Calculated properties

* a-InGaZnO₄ (cooling rate 270 K/ps), In atom (bonded to 5 O; 2.63 Å from the defect) at an O vacancy (charge +2; the missing O was bonded to 2 In and 1 Ga; nearest metals Ga at 1.9 Å, In at 2.4 Å, In at 2.6 Å, Ga at 3.5 Å and Ga at 3.5 Å): r²SCAN (remark: not checked against measurements; a learned potential made the glass; without the cell's charged background, about 0.2 eV higher per unit of positive charge; with the core hole its sign may differ) initial-state chemical shift of the In 1s binding energy from its mean in the defect-free film 0.80 eV, initial-state contribution to the In 1s binding energy shift, referenced to the same atom with no defect present 0.47 eV
* a-InGaZnO (In:Ga:Zn = 3:2:1), In atom (bonded to 5 O; 3.05 Å from the defect) at interstitial H (charge -1; as H on metal; nearest metals In at 1.7 Å, Zn at 2.8 Å, In at 3.1 Å, Ga at 3.2 Å and Ga at 3.2 Å): r²SCAN (remark: not checked against measurements; a learned potential made the glass; usually not the lowest form at this charge; without the cell's charged background, about 0.2 eV higher per unit of positive charge; with the core hole its sign may differ) initial-state chemical shift of the In 1s binding energy from its mean in the defect-free film 0.14 eV, initial-state contribution to the In 1s binding energy shift, referenced to the same atom with no defect present -0.03 eV
* amorphous In-Ga oxide (In:Ga = 1:1), In atom (bonded to 5 O; 3.90 Å from the defect) at an O vacancy holding one H (charge +1; as H on metal; the missing O was bonded to 1 In and 3 Ga; nearest metals Ga at 1.8 Å, In at 2.0 Å, Ga at 2.5 Å, Ga at 2.7 Å and Ga at 3.0 Å): r²SCAN (remark: not checked against measurements; a learned potential made the glass; without the cell's charged background, about 0.2 eV higher per unit of positive charge; with the core hole its sign may differ) initial-state chemical shift of the In 1s binding energy from its mean in the defect-free film 0.34 eV, initial-state contribution to the In 1s binding energy shift, referenced to the same atom with no defect present 0.10 eV
* amorphous In-Ga-Zn oxide (In:Ga:Zn = 10:1:1), In atom (bonded to 6 O; 3.65 Å from the defect) at interstitial H (charge -1; as H on metal; nearest metals In at 1.8 Å, In at 2.1 Å, Ga at 2.9 Å, In at 3.6 Å and In at 3.7 Å): r²SCAN (remark: not checked against measurements; a learned potential made the glass; usually not the lowest form at this charge; without the cell's charged background, about 0.2 eV higher per unit of positive charge; with the core hole its sign may differ) initial-state chemical shift of the In 1s binding energy from its mean in the defect-free film -0.06 eV, initial-state contribution to the In 1s binding energy shift, referenced to the same atom with no defect present 0.08 eV